DFT results

r2SCAN+rVV10 predicts that single Mg atom on Se-deficient freestanding monolayer 1T-HfSe2, with a closest pair of Se atoms removed from the top and bottom surfaces (where it lands) (remark: this method missed its lab check) has a distance from the sheet's mid-plane of 1.92 Å.
DD-PBE0 on HSE06 geometries gives an O interstitial neighboring a Ge-for-La substitution (O(i)–Ge(La)) in hexagonal lanthanum(III) oxide (charge 0, spin 1/2, about C1 symmetry, nucleus: La with 7 O at 2.36 to 2.72 Å, 2.63 Å from the atom with the most spin) (remark: this charge is never the stable one; the isotropic part lacks core polarization) an isotropic ¹³⁹La hyperfine coupling a of -10.8 MHz and an axial ¹³⁹La hyperfine coupling b (A∥ = a + 2b) of -1.06 MHz.
RPBE + transition-state theory with a kT/h prefactor gives a three-coordinated Si dangling-bond site (all three neighbours O) near the interface of SiO2 on a Si(001) substrate, interface model 2 (2.6 Å into the amorphous SiO2 from interface 1, total charge 0, reaction: Si• + H2S → Si-SH + H) (remark: one path at one site in one model; the bonds that change differ from those named; the released atom ends up bonded, not free; not checked against measurements) a log10 of the zero-point-corrected reverse rate per second (at 125 °C) of -1.4 and a log10 of the zero-point-corrected reverse rate per second (at 400 °C) of 4.7.
r2SCAN-D4//ωB97X-D3(BJ) predicts that gaseous Mn(NH2)(CO)3 (name: amidotricarbonylmanganese) (remark: not checked against measurements; the double hybrid and the other functionals disagree) has an adiabatic electron affinity of 1.84 eV and an anion vertical detachment energy of 2.12 eV.
HSE06 gives a N interstitial neighboring a Ga-for-Al substitution (N(i)–Ga(Al)) in aluminum nitride (charge +1, spin 1, about Cs symmetry, nucleus: Al with 4 N at 1.84 to 1.88 Å, 2.62 Å from the atom with the most spin, mean of 2 alike) (remark: the isotropic part lacks core polarization) an isotropic ²⁷Al hyperfine coupling a of 22.5 MHz and an axial ²⁷Al hyperfine coupling b (A∥ = a + 2b) of 4.48 MHz.
r²SCAN predicts that Zn in an interstitial position (Zn(i)) in vanadium aluminum carbide (space group No. 194) (remark: not checked against measurements) has a solution energy (against bulk Zn) of 2.80 eV.
r2SCAN+rVV10 gives a lone Sn ad-atom directly on RuAl(110), with no layer in between (unreacted with the surface) (remark: this method missed its lab check; the program warned about an electronic state; the slab's magnetism may be an artefact) a binding energy against the free atom (positive if bound) of 4.65 eV.
DD-PBE0 on HSE06 geometries gives Ge on Zr's site next to a vacancy of O in monoclinic ZrO2 (space group P21/c) (charge -1, spin 1/2, on the O site with 3 Zr at a mean 2.09 Å, about C1 symmetry, nucleus: O with 3 Zr at 2.06 to 2.16 Å, 2.76 Å from the atom with the most spin) an isotropic ¹⁷O hyperfine coupling a of -11.4 MHz, an axial ¹⁷O hyperfine coupling b (A∥ = a + 2b) of -1.37 MHz, a quadrupole coupling eQVzz/h of ¹⁷O of -0.94 MHz and a net spin on the atom (in its Voronoi cell) of 0.017 electrons.
RPBE//r2SCAN+rVV10 gives the reaction O-H* + BCl3 + pyridine → O-BCl2* + pyridine·HCl (first ligand exchange) on (101) surface of α-cristobalite SiO2 with 4.9 Q³ silanols per nm² (1.63 nm² cell) (remark: r2SCAN+rVV10 missed its lab check on barriers; a higher saddle may lie on the way; the saddle covers only a later part of the step; the saddle covers only part of the step) a reverse barrier (from the adsorbed products) of 0.08 eV.
PBEsol on HSE06 geometries predicts that a substitutional S impurity neighboring a substitutional Al impurity (SC–AlC) in carbon (space group No. 227) (charge 0, spin 1/2, about Cs symmetry, nucleus: C with 4 C at 1.48 to 1.55 Å, 2.64 Å from the atom with the most spin, mean of 2 alike) has an isotropic ¹³C hyperfine coupling a of 6.78 MHz, an axial ¹³C hyperfine coupling b (A∥ = a + 2b) of 2.54 MHz and a net spin on the atom (in its Voronoi cell) of 0.024 electrons.
HISS predicts that an interstitial N2 molecule in amorphous InGaZnO4 (cooled at 3 K/ps) (mean over sites beside voids) (remark: a learned potential made the glass; not checked against measurements; a lower hop is often missed; one hop doesn't show how mobile it is) has a lowest single-hop barrier (charge 0, N2 moves to another place) of 1.76 eV.
HSE06 on r2SCAN geometries predicts that Mo_i in amorphous La2Si2O7 (charge +4, mean over cells) (remark: not checked against measurements; a learned potential made the glass; a saddle is unconfirmed; a lower path may be missing) has a barrier to migrate 10 Å from its lowest site of 6.08 eV.